Calculated properties

| crystal | case | functional | remark | result |
|---|---|---|---|---|
| interstitial H near the interfaces of the Si(001)/SiO₂/HfO₂ stack | in amorphous HfO₂, 2.0 Å away from interface 3, the second interface between SiO₂ and HfO₂, in charge state +1 bonded to 1 O, in charge state -1 to 2 Hf | HISS | one site in one model; its depth differs with its charge; the same calculation in HSE06 missed its lab check | transition level above valence band of Si (+1/-1) 0.59 eV |
| Ti on Si's site near the interface of Si4O5N2 on Si(001) | 1.5 Å into the amorphous Si4O5N2 from interface 2, at a site bonded to 1 N + 3 O | TASK | one site in one model; one charge is only metastable; the same calculation in HSE06 missed its lab check | transition level above valence band of Si (0/-1) 1.63 eV |
| H_i close to the Si(111)–Si₃N₄ boundary | 2.4 Å from interface 1 into the Si, q = +1: bonded to 1 Si, q = -1: bonded to 1 Si | HISS | one site in one model; a metastable level in HSE06; the same calculation in HSE06 missed its lab check | transition level above valence band of Si (0/-1) 1.27 eV |
| Si dangling bond (backed by two O and one Si) with Al in place of the Si near the interface of SiO2 on Si(001) (model 2) | depth in a-SiO₂ = 0.9 Å, relative to interface 1 | r2SCAN | one site in one model; one charge is only metastable; the defect moves or rebonds away from this site; the carrier is trapped on other atoms nearby; the same calculation in HSE06 missed its lab check | transition level above valence band of Si (-1/-2) 1.13 eV |
| an O vacancy with added H near the interface of HfO2 on Si(001) | 6.5 Å into the amorphous HfO2 from interface 1, the upper (001) face of Si against HfO2 | r2SCAN | one site in one model; one charge is only metastable; the passivant doesn't stay bonded at the defect; its depth differs with its charge; the same calculation in HSE06 missed its lab check | transition level above valence band of Si (+2/+1) -1.27 eV |
| a Si vacancy near the interface of Al2O3 on Si(001) | 3.0 Å into the Si from interface 2, the lower (001) face of Si against Al2O3, at a site bonded to 4 Si | HISS | one site in one model; a nearby site is lower; a lower state of another sort isn't counted; a broken-symmetry spin state; the same calculation in HSE06 missed its lab check | transition level above valence band of Si (+1/0) 0.13 eV |
| interstitial H near the interface of Hf0.5Zr0.5O2/SiO2 on Si(001) | 0.7 Å into the amorphous SiO2 from interface 2, the first interface of SiO2 with Hf0.5Zr0.5O2, bonded to 1 O at charge +1, bonded to 1 Si at charge -1 | r2SCAN | one site in one model; includes a wider rearrangement of the stack; its depth differs with its charge; the same calculation in HSE06 missed its lab check | transition level above valence band of Si (+1/-1) 0.07 eV |
| interstitial H near the interfaces of the Si(001)/SiO₂/ZrO₂ stack | in amorphous ZrO₂, 1.0 Å away from interface 3, the second interface between SiO₂ and ZrO₂, in charge state +1 bonded to 1 O, in charge state -1 to 2 Zr | HISS | one site in one model; one charge is only metastable; the H stays a proton, with its electrons on the stack's own atoms; the same calculation in HSE06 missed its lab check | transition level above valence band of Si (+1/0) 2.00 eV |